Compound & Symmetry & Case & Method & Remark & Result \\
\hline
ordered In$_{0.2}$Ga$_{0.4}$Al$_{0.4}$As & R3m & - & MACE-MPA-0 (machine-learned potential) & - & E$_{form}$ -0.4 eV atom⁻¹ \\
HfO$_2$ & - & slab cut parallel to the (101) plane, approximately 9 Å thick, with Se on the outermost O sites & DFT (PBEsol) & - & mean nearest-neighbor separation 2.268 Å; thickness d from the bottommost to the topmost atom 9.041 Å; distance from a substituted site to the nearest host atom in the film 2.649 Å \\
Ge$_7$Si$_5$ & P3m1 & V$_{\mathrm{Ge}}^{0}$ defect (site 4 of 7), 48-atom host supercell & optB88-vdW & doubtful: the moment doesn't fit the electron count, so bands are partly filled on this k-mesh & total magnetic moment per cell 0.667 μ_B; maximum spin magnetic moment on a single atom 0.128 μ_B \\
InGaSb2 & Cm & - & MACE-MPA-0 (machine-learned potential) & - & lowest zone-center optical phonon frequency (negative if imaginary) 44.66 1/cm \\